{"compound": "intermetallic Hf2TiRu4Al", "space_group": "Pmmm, no. 47", "method": "DFT-LDA", "mean density of states in a window of roughly ±0.4 eV centred on EF [states/eV per atom]": 0.374}
{"compound": "intermetallic RuRh7Pt4", "space_group": "P-3m1, no. 164", "system": "Pt-site Al (site 1 of 2), 25% Al-doped", "method": "r2SCAN meta-GGA", "mean density of states in a window of roughly ±0.4 eV centred on EF [states/eV per atom]": 1.178}
{"compound": "LaZn4", "space_group": "Cmcm", "method": "HSE06 hybrid DFT", "mean density of states in a window of roughly ±0.4 eV centred on EF [states/eV per atom]": 0.461}
{"compound": "intermetallic Rh2NiZn4", "space_group": "I4/mmm, no. 139", "method": "r2SCAN+SOC", "mean density of states in a window of roughly ±0.4 eV centred on EF [states/eV per atom]": 0.238}
{"compound": "intermetallic CuGa4Al", "space_group": "I4/mcm, no. 140", "system": "Al-site In, 1-in-4 replacement", "method": "DFT (PBEsol)", "mean density of states in a window of roughly ±0.4 eV centred on EF [states/eV per atom]": 0.316}
{"compound": "BaPd3Ga2", "space_group": "P6/mmm", "system": "Al substituting for Ga, 1 in 12", "method": "r2SCAN meta-GGA", "mean density of states in a window of roughly ±0.4 eV centred on EF [states/eV per atom]": 0.309}
{"compound": "AgCu15Al4", "space_group": "P4/mmm", "system": "Cd substituting for Al (site 1 of 2), 25% Cd", "method": "r2SCAN+D4", "mean density of states in a window of roughly ±0.4 eV centred on EF [states/eV per atom]": 0.303}
{"compound": "Pd14InSb (palladium indium antimonide)", "space_group": "P4/mmm, no. 123", "system": "neutral missing Pd atom (site 4 of 5), supercell size: 32 atoms", "method": "r2SCAN+rVV10", "mean density of states in a window of roughly ±0.4 eV centred on EF [states/eV per atom]": 1.075}
{"compound": "intermetallic Ti4TaAl5", "space_group": "P2/m, no. 10", "system": "neutral Ti on the Al site (site 1 of 3), supercell size: 30 atoms", "method": "r2SCAN+SOC", "mean density of states in a window of roughly ±0.4 eV centred on EF [states/eV per atom]": 0.776}
{"compound": "AsGa6N5", "space_group": "Cm, no. 8", "system": "neutral interstitial O atom, supercell size: 24 atoms", "method": "HSE06 hybrid DFT", "mean density of states in a window of roughly ±0.4 eV centred on EF [states/eV per atom]": 0.014}
{"compound": "La2Pt4PdGa3", "space_group": "C222", "system": "Ge substituting for Ga (8-fold site), 1 in 9", "method": "HSEsol", "remark": "doubtful: the cells may differ in a second way, such as a distortion that only some of them made, so their differences needn't come from the stated change", "mean density of states in a window of roughly ±0.4 eV centred on EF [states/eV per atom]": 0.366}
{"compound": "intermetallic Ti5Ru4Zn", "space_group": "P4/mmm, no. 123", "system": "neutral missing Ti atom (site 1 of 3), supercell size: 40 atoms", "method": "r2SCAN meta-GGA", "mean density of states in a window of roughly ±0.4 eV centred on EF [states/eV per atom]": 0.417}
{"compound": "intermetallic TaRh2Ni", "space_group": "I4/mmm, no. 139", "system": "neutral missing Ta atom, supercell size: 32 atoms", "method": "DFT (PBEsol)", "mean density of states in a window of roughly ±0.4 eV centred on EF [states/eV per atom]": 1.103}
{"compound": "intermetallic Sc3Cu2Zn", "space_group": "P4/mmm, no. 123", "method": "AM05", "mean density of states in a window of roughly ±0.4 eV centred on EF [states/eV per atom]": 0.884}
{"compound": "Co3NiSi2 (cobalt nickel silicide)", "space_group": "Pmn21, no. 31", "system": "Co-site Ir (site 2 of 3), 1-in-12 replacement", "method": "DFT (PBEsol)", "mean density of states in a window of roughly ±0.4 eV centred on EF [states/eV per atom]": 0.791, "spin polarisation of the electronic states near the Fermi level [%]": -17.54, "net spin magnetisation per cell [Bohr magnetons]": 5.328, "highest spin moment of any atom [Bohr magnetons]": 0.576}
{"compound": "BaGeSiZn2", "space_group": "I4mm, no. 107", "system": "neutral Si on the Zn site, supercell size: 25 atoms", "method": "r2SCAN meta-GGA", "mean density of states in a window of roughly ±0.4 eV centred on EF [states/eV per atom]": 0.261}
{"compound": "Zr2TiMoSe8 (zirconium titanium molybdenum selenide)", "space_group": "C2/m, no. 12", "method": "r2SCAN+rVV10", "mean density of states in a window of roughly ±0.4 eV centred on EF [states/eV per atom]": 0.483}
{"compound": "intermetallic Mg2Pd9Au", "space_group": "P4/mmm, no. 123", "method": "r2SCAN+rVV10", "mean density of states in a window of roughly ±0.4 eV centred on EF [states/eV per atom]": 0.809}
{"compound": "TaWMo2Se8 (tantalum tungsten molybdenum selenide)", "space_group": "Imm2, no. 44", "system": "Mo-site In, 1-in-4 replacement", "method": "DFT-LDA", "mean density of states in a window of roughly ±0.4 eV centred on EF [states/eV per atom]": 0.565}
{"compound": "W5Mo3", "space_group": "P4/mmm", "system": "neutral W vacancy (site 2 of 3), 32-atom cell", "method": "OFR2", "mean density of states in a window of roughly ±0.4 eV centred on EF [states/eV per atom]": 0.588}
{"compound": "Zr5CSb3", "space_group": "P63/mcm", "method": "WC", "mean density of states in a window of roughly ±0.4 eV centred on EF [states/eV per atom]": 0.546}
{"compound": "Sr2Ag5Ga3", "space_group": "P-4m2", "system": "neutral Sr vacancy, 30-atom cell", "method": "BEEF-vdW", "mean density of states in a window of roughly ±0.4 eV centred on EF [states/eV per atom]": 0.359}
{"compound": "intermetallic Ba5Al6", "space_group": "P-6m2, no. 187", "method": "BEEF-vdW", "mean density of states in a window of roughly ±0.4 eV centred on EF [states/eV per atom]": 0.687}
{"compound": "intermetallic Mn2FeCo", "space_group": "Pmm2, no. 25", "system": "Mn-site Re (next to 2 Co, 4 Fe and 6 Mn), 1-in-16 replacement", "method": "DFT-LDA", "mean density of states in a window of roughly ±0.4 eV centred on EF [states/eV per atom]": 1.202}